DFT results

| Compound | System | Theory | Remark | Quadrupole coupling C_Q of ⁷¹Ga [MHz] | Field-gradient asymmetry η |
|---|---|---|---|---|---|
| amorphous InGaZnO$_{4}$ generated with a cooling rate of 270 K/ps | Ga atom (bonded to 4 O at 1.80 to 1.89 Å) (the higher in coupling of 2 such), quenched sample no. 2, free of defects | r²SCAN | such values missed their lab check; a learned potential made the glass | 19.0 | 0.45 |